formula  space group  method  remark  formation enthalpy [eV atom⁻¹]
Cu2Bi  P63/mmc  vdW-DF-C09  doubtful: it includes the strain energy of another functional's geometry  0.42